DFT results

Zn5S4Se (space group No. 160) / GGA-PBEsol / directionally averaged hole effective mass (harmonic mean) 0.376 m₀ / Voigt–Reuss–Hill shear modulus 33.36 GPa / Young's modulus (Voigt–Reuss–Hill average) 87.26 GPa / elastic constant C11 128.8 GPa / elastic constant C12 53.07 GPa
Hg3SbAs2P3 (space group Cm) / vdW-DF3-opt2 (remark: doubtful: it includes the strain energy of another functional's geometry) / mixing energy relative to HgAsP and HgSbP in the R3m structure 2.791 meV per atom